With HSEsol, we obtain for Zr5Cu2Al(100) (I4/mmm, tetragonal) (6.4 Å film) a N(E) within ~0.2 eV of EF of 0.727 states/eV per atom.
Calculations on V2WSi2 (P4/mbm, tetragonal) with DFT (r2SCAN) yield an a-axis length of 6.443 Å, a c-axis lattice parameter of 3.220 Å, a crystallographic density Dx of 8.496 g/cc, a mean nearest-neighbour distance of 2.432 Å and a minimum distance between any two atoms of 2.370 Å.